Computed values

At the DFT-r2SCAN level, KMg4As3 (space group R-3m) (remark: without LO-TO splitting) shows a highest optical phonon frequency at Γ of 353 1/cm.
At the HSE12s level, Lu4Au3Li (space group P4/mmm) (remark: without LO-TO splitting) shows a highest optical phonon frequency at Γ of 337 1/cm.
At the DFT-PBEsol level, KLaO₂ (space group R-3m) (remark: without LO-TO splitting) shows a highest optical phonon frequency at Γ of 414 1/cm.
At the PET-OMAD-S (machine-learned potential) level, HfTa3P4 (space group Pm-3m) (remark: without LO-TO splitting) shows a highest optical phonon frequency at Γ of 382 1/cm.